Calculated properties

1. perovskite BaTiO3 with 1 Bi for Ba and 1 K for Ba in 8 formula units, lowest arrangement found, stress-free, space group Cm, pseudocubic axes a ≤ b ≤ c, single domain at 0 K and fixed strain: r²SCAN+rVV10 with PBEsol's Born charges and ε∞ (remark: this method missed its lab check; a very soft mode makes the permittivity uncertain along one axis; functionals give different space groups; the cell is polar, so this may be a frozen ferroelectric's response) mean zero-frequency dielectric permittivity ε(0) 336, static k-value in the a direction 494, b-axis static dielectric constant 494, static permittivity parallel to the c axis 20.1
2. perovskite (CaTiO$_3$)_8 containing 1 Ti-site In and 1 O-site F, lowest-energy configuration found, zero stress, space group P1, pseudocubic axes a ≤ b ≤ c, single-domain response at 0 K and constant strain: r²SCAN+rVV10 with PBEsol's Born charges and ε∞ (remark: this method missed its lab check; functionals disagree on how polar it is; the cell is polar, so this may be a frozen ferroelectric's response; r2SCAN+rVV10 overestimates undoped CaTiO3's permittivity) mean zero-frequency dielectric permittivity ε(0) 115, static k-value in the a direction 119, b-axis static dielectric constant 142, static permittivity parallel to the c axis 84.7
3. P42/nmc-phase ZrO$_2$ whose cation sites are 12.5% Al and whose O sites are 3.12% vacant, the vacancies compensating the dopant, on a (111) polar-phase template at 0% epitaxial strain, in its own energetically favored orientation, one Zr$_{28}$Al$_4$O$_{62}$ quasirandom configuration: r²SCAN+rVV10 (remark: this method missed its lab check; the tetragonal cell is distorted, and is tetragonal only on average) ⟨ε^S⟩, static relative permittivity 27.7, static κ normal to the film at fixed strain, fourfold axis about 55° off the film normal 24.0, smallest principal component of the clamped static dielectric tensor 21.8, intermediate principal static dielectric constant at constant strain 29.1, highest principal static relative permittivity at constant strain 32.3
4. 6.25 cat.% Al + 3.12 cat.% Ti co-doped tetragonal Hf$_{0.5}$Zr$_{0.5}$O$_2$ (P42/nmc) with compensating O vacancies on 1.56% of O sites, zero stress, one Zr$_{15}$Hf$_{14}$Al$_2$TiO$_{63}$ special quasirandom structure (SQS): LDA (remark: the same calculation in r2SCAN+rVV10 missed its lab check; the tetragonal cell is distorted, and is tetragonal only on average) ⟨ε^S⟩, static relative permittivity 29.5, smallest principal component of the clamped static dielectric tensor 20.9, intermediate principal static dielectric constant at constant strain 32.0, highest principal static relative permittivity at constant strain 35.6
5. perovskite-type BaZrO$_3$ in which hafnium replaces 2 of the zirconium atoms in 8 formula units, one quasi-random cell, stress-free, space group Cmcm, pseudocubic axes a ≤ b ≤ c, single domain at 0 K and fixed strain: PBEsol (remark: the same calculation in r2SCAN+rVV10 missed its lab check; its symmetry isn't settled) mean zero-frequency dielectric permittivity ε(0) 52.2, static k-value in the a direction 52.5, b-axis static dielectric constant 52.1, static permittivity parallel to the c axis 52.1
6. polar orthorhombic (Pca21) ZrO2 with Sn on 6.25% of the cation sites, (111) film at +2% biaxial strain, one quasi-random Zr30Sn2O64 cell: r²SCAN (remark: not checked against measurements) ⟨ε^S⟩, static relative permittivity 28.2, clamped out-of-plane dielectric constant of the film (static) 27.2, average high-frequency dielectric constant ε$_∞$ 4.97, static dielectric constant for E ∥ a (long axis), clamped cell 20.9, static dielectric tensor component ε$_{22}$ at constant strain 30.7, static dielectric constant along the polar c axis at fixed strain 33.0
7. tetragonal (P42/nmc) Hf0.5Zr0.5O2 with Al on 6.25% of the cation sites and Ta on 6.25% of the cation sites, clamped to the polar phase's (001) plane at 0% biaxial strain, in its own lowest orientation, one quasi-random Hf14Zr14Al2Ta2O64 cell: r²SCAN+rVV10 (remark: this method missed its lab check; the tetragonal cell is distorted, and is tetragonal only on average) ⟨ε^S⟩, static relative permittivity 34.6, out-of-plane static dielectric constant (constant strain, c axis in plane) 42.2, smallest principal component of the clamped static dielectric tensor 18.8, intermediate principal static dielectric constant at constant strain 38.4, highest principal static relative permittivity at constant strain 46.5
8. TiO$_2$:In,W (rutile, 2 In_Ti + 1 W_Ti in 16 f.u.), lowest-energy configuration found, relaxed to zero stress, space group P1, ideal rutile axes with a ≤ b, single domain at 0 K and constant strain: LDA (remark: the same calculation in r2SCAN+rVV10 missed its lab check; the rutile cell can't hold a distortion that may lower it; undoped rutile TiO2 comes out much too soft) mean zero-frequency dielectric permittivity ε(0) 130, static k-value in the a direction 90.8, b-axis static dielectric constant 95.9, static permittivity parallel to the c axis 203
9. Lu-substituted m-phase HfO$_2$ (P21/c) with a Lu cation fraction of 6.25% and a compensating O-vacancy fraction of 1.56%, on a (111) polar-phase template at +2% epitaxial strain, in its own energetically favored orientation, one Hf$_{30}$Lu$_2$O$_{63}$ quasirandom configuration: r²SCAN (remark: not checked against measurements) ⟨ε^S⟩, static relative permittivity 18.3, static ε^S$_{33}$ in the film frame, long axis at ~55° and twofold axis at ~55° to the film normal, normal within the obtuse monoclinic angle 18.9, average high-frequency dielectric constant ε$_∞$ 4.62, smallest principal component of the clamped static dielectric tensor 15.3, intermediate principal static dielectric constant at constant strain 19.2, highest principal static relative permittivity at constant strain 20.4
10. Hf$_{0.75}$Zr$_{0.25}$O$_2$:Mg (Pca2₁, 6.25% cation-site substitution, 3.12% of O sites vacant for charge balance), zero stress, one Hf$_{23}$Zr$_7$Mg$_2$O$_{62}$ special quasirandom structure (SQS): HSE06 ⟨ε^S⟩, static relative permittivity 21.3, static dielectric constant for E ∥ a (long axis), clamped cell 18.6, static dielectric tensor component ε$_{22}$ at constant strain 22.1, static dielectric constant along the polar c axis at fixed strain 23.1
11. anatase-type TiO$_2$ with 4 substitutional V and 1 vacancy, all on the Ti sublattice, per 12-formula-unit cell, lowest-energy configuration in the search, zero-stress geometry, symmetry P1, a ≤ b along the parent anatase axes, single-domain crystal at constant strain, 0 K: r²SCAN+rVV10 with PBEsol's Born charges and ε∞ (remark: this method missed its lab check; the cell is polar, so this may be a frozen ferroelectric's response) mean zero-frequency dielectric permittivity ε(0) 46.7, static k-value in the a direction 68.7, b-axis static dielectric constant 45.9, static permittivity parallel to the c axis 25.6
12. HfO$_2$:Ba (Pca2₁, 6.25% cation-site substitution, 3.12% of O sites vacant for charge balance), (111) film, ε$_{xx}$ = ε$_{yy}$ = -2%, single SQS cell (Hf$_{30}$Ba$_2$O$_{62}$): LDA (remark: not checked against measurements) ⟨ε^S⟩, static relative permittivity 20.8, clamped out-of-plane dielectric constant of the film (static) 22.9, average high-frequency dielectric constant ε$_∞$ 5.14, static dielectric constant for E ∥ a (long axis), clamped cell 19.0, static dielectric tensor component ε$_{22}$ at constant strain 20.7, static dielectric constant along the polar c axis at fixed strain 22.9